DFT results

DFT (PBEsol) run on BAlP2 (space group R3m) finished: volume = 15.8 Å³/atom
DFT-LDA run on RuTiV2O8 (space group Imm2) finished: volume = 9.7 Å³/atom
DFT (PBEsol) run on thallium hexafluoroarsenate (space group R-3) finished: electron effective mass = 1.02 m_e
DFT (PBE) run on Ga2Al3P2As3 (space group Cm) finished: lattice constant a = 20.74 Å, lattice constant b = 3.994 Å, lattice constant c = 5.638 Å, density = 3.747 g/cm³, mean distance to the nearest neighbour = 2.419 Å, β of the conventional cell = 105.8 °
DFT-LDA run on Cu2InGaO4 (space group P2/m), -3% uniaxial strain along [100], other dimensions held finished: electron effective mass = 0.50 m_e
PET-OMat-S+D3(BJ) (machine-learned potential) run on Sc5AlN6 (space group P31m) finished: volume = 12.7 Å³/atom
optB88-vdW run on FeCoNi2Si8 (space group P4mm) finished: density of states within about 0.4 eV of the Fermi level = 0.338 states/eV per atom
revPBE run on indium germanate (space group Fd-3m) finished: hole mass (harmonic mean over directions) = 1.875 m_e
MACE-MPA-0 (machine-learned potential) run on SnGe7Pb4 (space group Cm) finished: formation energy = 0.19 eV/atom
DFT (PBEsol) run on NaBaTiBiO6 (space group F-43m), same cell size and shape as NaBaZrBiO6 finished: mean distance to the nearest neighbour = 2.205 Å, mean distance from the Ti site to its 6 nearest neighbours = 2.001 Å
DFT-LDA run on Ge5SSeTe3 (space group Cm) finished: volume = 23.7 Å³/atom
DFT (PBE) run on ordered W0.5Mo0.5O3 (space group P4mm) finished: formation energy = -2.06 eV/atom